{"compound": "FrLiLa2O4", "space_group": "No. 63", "method": "r2SCAN shifted to the HSE06 gap", "direct absorption edge (α = 1 μm⁻¹) [eV]": 4.88, "calculated excess of the optical onset over the energy gap [eV]": 0.40, "direct absorption edge (α = 10 μm⁻¹) [eV]": 5.38, "direct optical absorption coefficient α at λ = 589 nm [per μm]": 0.00, "photovoltaic efficiency limit of a 0.5 μm film from direct optical transitions [%]": 0.0}
{"compound": "K6SI2Cl2", "space_group": "No. 12", "method": "r2SCAN+rVV10 shifted to the HSE06 gap", "direct absorption edge (α = 1 μm⁻¹) [eV]": 3.10, "calculated excess of the optical onset over the energy gap [eV]": 0.11, "direct absorption edge (α = 10 μm⁻¹) [eV]": 4.88, "direct optical absorption coefficient α at λ = 589 nm [per μm]": 0.00, "photovoltaic efficiency limit of a 0.5 μm film from direct optical transitions [%]": 3.5}
{"compound": "brannerite-type CoV2O6", "method": "r2SCAN+U shifted to the HSE06 gap", "direct absorption edge (α = 1 μm⁻¹) [eV]": 3.25, "calculated excess of the optical onset over the energy gap [eV]": 0.02, "direct absorption edge (α = 10 μm⁻¹) [eV]": 3.44, "direct optical absorption coefficient α at λ = 589 nm [per μm]": 0.00, "photovoltaic efficiency limit of a 0.5 μm film from direct optical transitions [%]": 2.5}
{"compound": "Zn2VO4", "space_group": "No. 74", "method": "r2SCAN+U shifted to the HSE06 gap", "direct absorption edge (α = 1 μm⁻¹) [eV]": 3.07, "calculated excess of the optical onset over the energy gap [eV]": 0.14, "direct absorption edge (α = 10 μm⁻¹) [eV]": 3.83, "direct optical absorption coefficient α at λ = 589 nm [per μm]": 0.00, "photovoltaic efficiency limit of a 0.5 μm film from direct optical transitions [%]": 3.6}
{"compound": "ordered Rb0.75Na0.25Br", "space_group": "No. 65", "method": "r2SCAN+rVV10 shifted to the HSE06 gap", "direct absorption edge (α = 1 μm⁻¹) [eV]": 5.34, "calculated excess of the optical onset over the energy gap [eV]": 0.02, "direct absorption edge (α = 10 μm⁻¹) [eV]": 6.15, "direct optical absorption coefficient α at λ = 589 nm [per μm]": 0.00, "photovoltaic efficiency limit of a 0.5 μm film from direct optical transitions [%]": 0.0}
{"compound": "Ca2MgV2O8·2H2O", "space_group": "No. 2", "method": "r2SCAN shifted to the HSE06 gap", "direct absorption edge (α = 1 μm⁻¹) [eV]": 5.51, "calculated excess of the optical onset over the energy gap [eV]": 0.16, "direct absorption edge (α = 10 μm⁻¹) [eV]": 5.58, "direct optical absorption coefficient α at λ = 589 nm [per μm]": 0.00, "photovoltaic efficiency limit of a 0.5 μm film from direct optical transitions [%]": 0.0}
{"compound": "Li3Tl3MgBr8", "space_group": "No. 166", "method": "r2SCAN+rVV10 shifted to the HSE06 gap", "direct absorption edge (α = 1 μm⁻¹) [eV]": 4.01, "calculated excess of the optical onset over the energy gap [eV]": 1.35, "direct absorption edge (α = 10 μm⁻¹) [eV]": 4.24, "direct optical absorption coefficient α at λ = 589 nm [per μm]": 0.00, "photovoltaic efficiency limit of a 0.5 μm film from direct optical transitions [%]": 0.1}
{"compound": "YOBr", "space_group": "No. 166", "method": "r2SCAN+rVV10 shifted to the HSE06 gap", "direct absorption edge (α = 1 μm⁻¹) [eV]": 5.54, "calculated excess of the optical onset over the energy gap [eV]": 0.63, "direct absorption edge (α = 10 μm⁻¹) [eV]": 6.10, "direct optical absorption coefficient α at λ = 589 nm [per μm]": 0.00, "photovoltaic efficiency limit of a 0.5 μm film from direct optical transitions [%]": 0.0}
{"compound": "InSCl", "space_group": "No. 14", "method": "r2SCAN+rVV10 shifted to the HSE06 gap", "direct absorption edge (α = 1 μm⁻¹) [eV]": 3.57, "calculated excess of the optical onset over the energy gap [eV]": 0.14, "direct absorption edge (α = 10 μm⁻¹) [eV]": 4.36, "direct optical absorption coefficient α at λ = 589 nm [per μm]": 0.00, "photovoltaic efficiency limit of a 0.5 μm film from direct optical transitions [%]": 1.0}
{"compound": "Cu3As4O6F6", "space_group": "No. 8", "method": "r2SCAN shifted to the HSE06 gap", "direct absorption edge (α = 1 μm⁻¹) [eV]": 3.46, "calculated excess of the optical onset over the energy gap [eV]": 0.02, "direct absorption edge (α = 10 μm⁻¹) [eV]": 3.50, "direct optical absorption coefficient α at λ = 589 nm [per μm]": 0.00, "photovoltaic efficiency limit of a 0.5 μm film from direct optical transitions [%]": 1.4}
{"compound": "C30H38N6O4", "space_group": "P-1", "method": "r2SCAN+rVV10 shifted to the HSE06 gap", "direct absorption edge (α = 1 μm⁻¹) [eV]": 3.89, "calculated excess of the optical onset over the energy gap [eV]": 0.09, "direct absorption edge (α = 10 μm⁻¹) [eV]": 4.28, "direct optical absorption coefficient α at λ = 589 nm [per μm]": 0.00, "photovoltaic efficiency limit of a 0.5 μm film from direct optical transitions [%]": 0.1}
{"compound": "BaLa2F8", "space_group": "No. 12", "method": "r2SCAN shifted to the HSE06 gap", "direct absorption edge (α = 1 μm⁻¹) [eV]": 8.65, "calculated excess of the optical onset over the energy gap [eV]": 0.30, "direct absorption edge (α = 10 μm⁻¹) [eV]": 9.02, "direct optical absorption coefficient α at λ = 589 nm [per μm]": 0.00, "photovoltaic efficiency limit of a 0.5 μm film from direct optical transitions [%]": 0.0}
{"compound": "LaF3", "space_group": "No. 165", "method": "r2SCAN shifted to the HSE06 gap", "direct absorption edge (α = 1 μm⁻¹) [eV]": 9.91, "calculated excess of the optical onset over the energy gap [eV]": 0.14, "direct absorption edge (α = 10 μm⁻¹) [eV]": 10.05, "direct optical absorption coefficient α at λ = 589 nm [per μm]": 0.00, "photovoltaic efficiency limit of a 0.5 μm film from direct optical transitions [%]": 0.0}
{"compound": "Tl3Cd2MnCl9", "space_group": "P-3m1", "method": "r2SCAN+U+rVV10 shifted to the HSE06 gap", "direct absorption edge (α = 1 μm⁻¹) [eV]": 4.54, "calculated excess of the optical onset over the energy gap [eV]": 1.37, "direct absorption edge (α = 10 μm⁻¹) [eV]": 5.24, "direct optical absorption coefficient α at λ = 589 nm [per μm]": 0.00, "photovoltaic efficiency limit of a 0.5 μm film from direct optical transitions [%]": 0.1}
{"compound": "EuClF", "space_group": "P4/nmm", "method": "r2SCAN shifted to the HSE06 gap", "direct absorption edge (α = 1 μm⁻¹) [eV]": 3.59, "calculated excess of the optical onset over the energy gap [eV]": 0.53, "direct absorption edge (α = 10 μm⁻¹) [eV]": 3.83, "direct optical absorption coefficient α at λ = 589 nm [per μm]": 0.00, "photovoltaic efficiency limit of a 0.5 μm film from direct optical transitions [%]": 1.2}
{"compound": "Ba2AlAsSe5", "space_group": "No. 62", "method": "r2SCAN+rVV10 shifted to the HSE06 gap", "direct absorption edge (α = 1 μm⁻¹) [eV]": 3.11, "calculated excess of the optical onset over the energy gap [eV]": 0.21, "direct absorption edge (α = 10 μm⁻¹) [eV]": 3.29, "direct optical absorption coefficient α at λ = 589 nm [per μm]": 0.00, "photovoltaic efficiency limit of a 0.5 μm film from direct optical transitions [%]": 3.5}
{"compound": "Eu4OBr6", "space_group": "No. 186", "method": "r2SCAN+rVV10 shifted to the HSE06 gap", "direct absorption edge (α = 1 μm⁻¹) [eV]": 3.32, "calculated excess of the optical onset over the energy gap [eV]": 0.20, "direct absorption edge (α = 10 μm⁻¹) [eV]": 3.52, "direct optical absorption coefficient α at λ = 589 nm [per μm]": 0.00, "photovoltaic efficiency limit of a 0.5 μm film from direct optical transitions [%]": 2.0}
{"compound": "Sr2Cu3O5", "space_group": "No. 65", "method": "r2SCAN shifted to the HSE06 gap", "direct absorption edge (α = 1 μm⁻¹) [eV]": 3.11, "calculated excess of the optical onset over the energy gap [eV]": 0.48, "direct absorption edge (α = 10 μm⁻¹) [eV]": 3.12, "direct optical absorption coefficient α at λ = 589 nm [per μm]": 0.00, "photovoltaic efficiency limit of a 0.5 μm film from direct optical transitions [%]": 2.8}
{"compound": "olivine-type Lu2ZnS4", "method": "r2SCAN shifted to the HSE06 gap", "direct absorption edge (α = 1 μm⁻¹) [eV]": 3.87, "calculated excess of the optical onset over the energy gap [eV]": 0.52, "direct absorption edge (α = 10 μm⁻¹) [eV]": 4.36, "direct optical absorption coefficient α at λ = 589 nm [per μm]": 0.00, "photovoltaic efficiency limit of a 0.5 μm film from direct optical transitions [%]": 0.5}
{"compound": "KNd(NH2)4", "space_group": "No. 15", "method": "r2SCAN shifted to the HSE06 gap", "remark": "4f levels left out", "direct absorption edge (α = 1 μm⁻¹) [eV]": 4.32, "calculated excess of the optical onset over the energy gap [eV]": 0.21, "direct absorption edge (α = 10 μm⁻¹) [eV]": 5.46, "direct optical absorption coefficient α at λ = 589 nm [per μm]": 0.00, "photovoltaic efficiency limit of a 0.5 μm film from direct optical transitions [%]": 0.0}
{"compound": "CsPaOBr4", "space_group": "No. 12", "method": "r2SCAN shifted to the HSE06 gap+SOC", "direct absorption edge (α = 1 μm⁻¹) [eV]": 3.73, "calculated excess of the optical onset over the energy gap [eV]": 0.27, "direct absorption edge (α = 10 μm⁻¹) [eV]": 4.22, "direct optical absorption coefficient α at λ = 589 nm [per μm]": 0.00, "photovoltaic efficiency limit of a 0.5 μm film from direct optical transitions [%]": 0.4}
{"compound": "ZrO2", "space_group": "C2/m", "method": "r2SCAN shifted to the HSE06 gap", "direct absorption edge (α = 1 μm⁻¹) [eV]": 6.29, "calculated excess of the optical onset over the energy gap [eV]": 0.26, "direct absorption edge (α = 10 μm⁻¹) [eV]": 6.38, "direct optical absorption coefficient α at λ = 589 nm [per μm]": 0.00, "photovoltaic efficiency limit of a 0.5 μm film from direct optical transitions [%]": 0.0}
{"compound": "matlockite-type PbBrF", "method": "r2SCAN shifted to the HSE06 gap+SOC", "direct absorption edge (α = 1 μm⁻¹) [eV]": 3.98, "calculated excess of the optical onset over the energy gap [eV]": 0.79, "direct absorption edge (α = 10 μm⁻¹) [eV]": 4.10, "direct optical absorption coefficient α at λ = 589 nm [per μm]": 0.00, "photovoltaic efficiency limit of a 0.5 μm film from direct optical transitions [%]": 0.2}
{"compound": "BaLaBiO4", "space_group": "Imma", "method": "r2SCAN shifted to the HSE06 gap", "direct absorption edge (α = 1 μm⁻¹) [eV]": 3.82, "calculated excess of the optical onset over the energy gap [eV]": 0.82, "direct absorption edge (α = 10 μm⁻¹) [eV]": 4.32, "direct optical absorption coefficient α at λ = 589 nm [per μm]": 0.00, "photovoltaic efficiency limit of a 0.5 μm film from direct optical transitions [%]": 0.5}
{"compound": "Ba3CeScS6", "space_group": "No. 167", "method": "r2SCAN+rVV10 shifted to the HSE06 gap", "direct absorption edge (α = 1 μm⁻¹) [eV]": 2.75, "calculated excess of the optical onset over the energy gap [eV]": 0.04, "direct absorption edge (α = 10 μm⁻¹) [eV]": 2.76, "direct optical absorption coefficient α at λ = 589 nm [per μm]": 0.00, "photovoltaic efficiency limit of a 0.5 μm film from direct optical transitions [%]": 5.6}
{"compound": "K3Tb2TmSe6", "space_group": "No. 12", "method": "r2SCAN+rVV10 shifted to the HSE06 gap", "remark": "4f levels left out", "direct absorption edge (α = 1 μm⁻¹) [eV]": 3.53, "calculated excess of the optical onset over the energy gap [eV]": 0.83, "direct absorption edge (α = 10 μm⁻¹) [eV]": 3.64, "direct optical absorption coefficient α at λ = 589 nm [per μm]": 0.00, "photovoltaic efficiency limit of a 0.5 μm film from direct optical transitions [%]": 0.9}
{"compound": "Cs3(B12H12)Cl", "space_group": "No. 166", "method": "r2SCAN shifted to the HSE06 gap", "direct absorption edge (α = 1 μm⁻¹) [eV]": 6.47, "calculated excess of the optical onset over the energy gap [eV]": 0.10, "direct absorption edge (α = 10 μm⁻¹) [eV]": 7.26, "direct optical absorption coefficient α at λ = 589 nm [per μm]": 0.00, "photovoltaic efficiency limit of a 0.5 μm film from direct optical transitions [%]": 0.0}
{"compound": "NiBr2F8", "space_group": "P-1", "method": "r2SCAN+rVV10 shifted to the HSE06 gap", "direct absorption edge (α = 1 μm⁻¹) [eV]": 4.76, "calculated excess of the optical onset over the energy gap [eV]": 0.26, "direct absorption edge (α = 10 μm⁻¹) [eV]": 4.91, "direct optical absorption coefficient α at λ = 589 nm [per μm]": 0.00, "photovoltaic efficiency limit of a 0.5 μm film from direct optical transitions [%]": 0.0}
{"compound": "C10H4S4", "space_group": "C2221", "method": "r2SCAN+rVV10 shifted to the HSE06 gap", "direct absorption edge (α = 1 μm⁻¹) [eV]": 3.99, "calculated excess of the optical onset over the energy gap [eV]": 0.00, "direct absorption edge (α = 10 μm⁻¹) [eV]": 4.17, "direct optical absorption coefficient α at λ = 589 nm [per μm]": 0.00, "photovoltaic efficiency limit of a 0.5 μm film from direct optical transitions [%]": 0.0}
{"compound": "Na2TlYBr6", "space_group": "R3", "method": "r2SCAN+rVV10 shifted to the HSE06 gap", "direct absorption edge (α = 1 μm⁻¹) [eV]": 4.89, "calculated excess of the optical onset over the energy gap [eV]": 0.10, "direct absorption edge (α = 10 μm⁻¹) [eV]": 4.90, "direct optical absorption coefficient α at λ = 589 nm [per μm]": 0.00, "photovoltaic efficiency limit of a 0.5 μm film from direct optical transitions [%]": 0.0}
{"compound": "C13H19ClO3", "space_group": "No. 4", "method": "r2SCAN+rVV10 shifted to the HSE06 gap", "direct absorption edge (α = 1 μm⁻¹) [eV]": 4.94, "calculated excess of the optical onset over the energy gap [eV]": 0.05, "direct absorption edge (α = 10 μm⁻¹) [eV]": 6.52, "direct optical absorption coefficient α at λ = 589 nm [per μm]": 0.00, "photovoltaic efficiency limit of a 0.5 μm film from direct optical transitions [%]": 0.0}
{"compound": "C8H7BrO4", "space_group": "No. 14", "method": "r2SCAN+rVV10 shifted to the HSE06 gap", "direct absorption edge (α = 1 μm⁻¹) [eV]": 2.95, "calculated excess of the optical onset over the energy gap [eV]": 0.00, "direct absorption edge (α = 10 μm⁻¹) [eV]": 3.04, "direct optical absorption coefficient α at λ = 589 nm [per μm]": 0.00, "photovoltaic efficiency limit of a 0.5 μm film from direct optical transitions [%]": 5.2}